First-principles data

At the r2SCAN+rVV10 with spin–orbit coupling level, adsorbed Y atom (Y_ad) on free-standing monolayer 1T-PtSe2 (remark: the same atoms are lower as another defect; such values missed their lab check) shows a charge-state transition level (0/+) referenced to the VBM of 0.20 eV, a charge-state transition level (0/+) under the CBM of 1.19 eV, a Fermi-level position of the +1/0 charge-state transition, with the vacuum level as zero of -5.55 eV, a charge-state transition level (-/0) referenced to the VBM of 0.91 eV, a charge-state transition level (-/0) under the CBM of 0.49 eV and a Fermi-level position of the 0/-1 charge-state transition, with the vacuum level as zero of -4.84 eV.

At the DFT-r2SCAN level, vacancy-assisted La migration in Al3Ru2 (I4/mmm) (substitutional on the Al site, paired with V_Al) shows a Q_Bader(La), lowest-energy state of 0.86 e, a La magnetic moment in the lowest-energy configuration of 0 Bohr magnetons, a defect relaxation volume in the ground state of 7.5 Å^3, a shortest La–Ru interatomic distance in the most stable configuration of 2.44 angstrom and a shortest La–Al interatomic distance in the most stable configuration of 2.80 angstrom.

According to DFT-PBEsol, Ba,W-codoped polar orthorhombic ZrO2 (Pca2₁) with 3.12% Ba and 3.12% W on the cation sites (unstressed, a single quasi-random Zr30BaWO64 supercell, uniform P reversal in which polar and spacer layers trade places) (remark: not checked against measurements) has a ferroelectric switching barrier of 31.7 meV per formula unit, a reaction energy of polarization switching, E_final − E_initial, without dopant rearrangement of 0.2 meV per formula unit and a half the switched polarization along c of 52.8 μC cm⁻².

At the rev-vdW-DF2 level, the band of the Hf-O stretch of O bonded to three Hf (mixed with the antisymmetric Hf-O stretch of O bonded to three Hf; the lower in wavenumber of 2 such; one mode per cell) at the reacting site after the step O-H* + O-HfCl3* → (O)2HfCl2* + HCl (earlier: HfCl4 binds at O-H and loses Cl as HCl; one surface proton had also moved) on hydroxylated m-HfO2(001) with 7.6 bridging OH/nm² (cell area 1.1 nm²) (remark: the product may have lower forms) shows a mean bond distance of the stretching bonds of 2.165 angstrom.

According to DD-PBE0 on HSE06 geometries, La on Zr's site next to N on O's site in monoclinic ZrO2 (P21/c) (charge +1, spin 1/2, on the O site with 3 Zr at a mean 2.09 Å, about C1 symmetry, nucleus: Zr with 7 O at 2.06 to 2.33 Å, 3.22 Å from the atom with the most spin) (remark: the isotropic part is numerically unsure by about 3 MHz; the isotropic part lacks core polarization) has a ⁹¹Zr Fermi contact term A_iso of -13.3 MHz.

At the DFT-r2SCAN level, vacancy-assisted Re migration in divanadium nitride (V2N) (P-31m) (on the V sublattice, in a pair with one V vacancy) shows a Bader charge on Re at the saddle point of 0.09 e, a local magnetic moment on Re in the transition state of 0 Bohr magnetons, a relaxation volume at the saddle point of 1.4 Å^3, a minimum Re-N distance at the transition state of 1.98 angstrom and a minimum Re-V distance at the transition state of 2.32 angstrom.

At the HSE06-D3(BJ)//r2SCAN+rVV10 with a ωB97M-V cluster correction level, the etch step (*NH)(*O)2SiF + HCl(g) → (*NH)(*O)SiClF + *OH (HCl breaking the Si-O back bond; NH in place of one of the site's O neighbours) on (101) surface of α-cristobalite SiO2 with a single-silanol density of 4.9 nm⁻² (1.63 nm² surface cell) (remark: r2SCAN+rVV10 missed its lab check on barriers) shows an intrinsic activation barrier (referenced to the adsorbed reactants) of 1.55 eV, a TS energy relative to isolated reactants of 1.20 eV and a reverse barrier height of 0.36 eV.

According to HSE06 on r2SCAN geometries, a Ga atom (bonded to 4 O; 3.24 Å from the defect) at interstitial H (charge -1; as H on metal; nearest metals Ga at 1.5 Å, Ga at 2.7 Å, Ga at 2.8 Å, Ga at 3.2 Å and Zn at 3.3 Å) in InGaZnO4 (amorphous, low density, 5.53 g/cm³) (remark: such values missed their lab check; a learned potential made the glass; usually not the lowest form at this charge; includes a lasting rearrangement of the glass) has a ⁷¹Ga NMR quadrupolar coupling parameter C_Q of 17.2 MHz.

According to r2SCAN+rVV10, a surface Zn atom (bonded to 2 F and 2 O, and to Cl of the adsorbate; 1.2 Å below the adsorbate-free surface's top heavy atom) beside reacted AlCl3 (split into AlCl2 (on F and O) and Cl (on Zn)) on fluorinated ZnO(10-10) surface of wurtzite, 11.9 F per nm² (adsorbed at an areal density of 0.75/nm²) (remark: the surface is metastable, as it has a lower form; other products may be lower) has a distance from Zn to its nearest bonded F neighbour of 1.91 angstrom, a distance from Zn to its farthest bonded F neighbor of 2.05 angstrom, a distance from Zn to its nearest bonded O neighbour of 2.05 angstrom, a distance from Zn to its farthest bonded O neighbor of 2.23 angstrom and a distance from surface Zn to the bonded Cl atom of the adsorbate of 2.27 angstrom.

At the optB88-vdW//rev-vdW-DF2 level, CCHNH2 adsorbed on Co/Si-terminated CoSi2(110) (remark: the same calculation in rev-vdW-DF2 missed its lab check) shows a ΔE_form with CH4, NH3 and H2 gases as the energy reference of 2.37 eV.

According to r2SCAN+rVV10//rev-vdW-DF2, Cl transfer from adsorbed SiHCl to the Si/Ti-terminated C54-TiSi2(131) surface (unit cell with a < b < c) to give SiH* and Cl* (remark: the same calculation in rev-vdW-DF2 missed its lab check; the saddle has no imaginary mode on a rigid slab) has an activation barrier relative to the adsorbed reactant of 0.00 eV.

According to transition-state theory on RPBE//r2SCAN+rVV10, the etch step *TaBr2 + *Br → TaBr3(g) (the Ta is an adatom, and takes Br from the terrace) on (110) surface of tantalum carrying 3.3 Br per nm² on the terrace (1.23 nm² surface cell) (remark: not checked against measurements; other bonds change too; the products lie above the transition state) has a lg(k/s⁻¹) for passage over the barrier at 25 °C of -3.1, a lg(k/s⁻¹) for passage over the barrier at 250 °C of 3.6 and a lg(k/s⁻¹) for passage over the barrier at 600 °C of 7.1.